{"formula": "BaGeAs2", "sg": "I-42d", "xc": "r2SCAN", "density [g/cm³]": 5.24, "energy above competing phases [meV/atom]": 42, "cohesive energy [eV/atom]": 3.63}
{"formula": "HgNaAs", "sg": "Pnma", "case": "element: As, hole: whole", "xc": "r²SCAN, with a whole hole", "first inflection of the As K edge with a whole hole [eV]": 11884.4, "first peak of the As K edge with a whole hole [eV]": 11888.9, "cross-section at the first peak of the As K edge with a whole hole [Mb]": 0.0249, "tallest peak of the As K edge with a whole hole [eV]": 11888.9}